With r²SCAN+rVV10, we obtain for a surface Ta atom (bonded to 5 O, and to N of the adsorbate; 3.7 Å below the adsorbate-free surface's top heavy atom) beside intact adsorbed SiMe3(NMe2) on Ta2O5 (amorphous, 4.7 surface OH per nm²) (coverage 0.79 per nm²) (remark: one small patch, and a learned potential made the glass; the surface is metastable, as it has a lower form; at best metastable, as a reacted form is lower) a shortest bond length Ta-O of 1.88 Å, a longest bond length Ta-O of 1.99 Å and a bond length Ta-N (to the adsorbate) of 2.60 Å.